First-principles data

B2AsP (I-42d) (start: r²SCAN) was studied in G0W0 from r2SCAN, where its min. Eg^dir (G0W0, r2SCAN start) equals 2.22 eV and its difference between the direct and fundamental band gaps (G0W0 from r2SCAN) equals 0.19 eV.
The (100) surface of DyScNi4 (F-43m) was studied in PET-MAD, on a structure that it relaxed and DFT didn't, where its nitrogen adatom adsorption energy Ead predicted by an ML potential on its own relaxed structure equals -1.67 eV.
Cs2Mg2Mo3O12 (P213) was studied in r2SCAN meta-GGA, where its crystal density equals 4.10 g/cm3, its energy relative to competing phases equals -30 meV atom⁻¹ and its energy of cohesion equals 5.38 eV atom⁻¹.
Within r2SCAN meta-GGA, enargite-type copper thiophosphate is found to have a magnetic moment of 0.0 μB per atom.
Within PET-MAD, the (210) surface of NbOsP (Pnma) is found to have an adsorption energy of intact N2 from a machine-learned potential, with geometries optimized by the same potential of -0.76 eV.
SnSe (dopant: Na, doping density: 10^19.6/cm³, growth: 300 °C at anion share 1) was studied in VASP (PBEsol), where its log₁₀ of the valence-band hole concentration in cm⁻³ equals 19.71 and its dopant supersaturation equals -0.207 eV.
The (11-21) surface of ScRuGe (P-62m) was studied in RPBE (remark: on the ScGe side of (11−21), nearest to Ge and Ru), where its activation barrier Ea for dissociating gaseous N2 on the surface, calculated with the RPBE functional equals 1.02 eV, its DFT-RPBE N2 dissociation barrier relative to the adsorbed molecule equals 1.38 eV and its RPBE energy of the N2 dissociation transition state relative to the gas-phase molecule and clean surface equals 1.02 eV.
Within r2SCAN meta-GGA, HfCo2Ge2 (I4/mmm) is found to have an E_form of -0.3 eV atom⁻¹.
Within r2SCAN+rVV10, the (001) surface of SrTh4N5 (P4/nmm) is found to have a work function of 1.9 eV.
KTiS2 (R-3m) was studied in DFT (PBE), where its E_form equals -1.4 eV atom⁻¹.
Within r2SCAN+rVV10, TlCuThSe3 (Cmcm) is found to have an E_form of -1.2 eV atom⁻¹.
yttrium tungstate (Y2W3O12) (R32) was studied in r2SCAN meta-GGA, where its E_form equals -2.8 eV atom⁻¹. Measurements on Y2W3O12 (Pbcn) find a formation enthalpy of -4740 kJ/mol, or -2.89 eV/atom.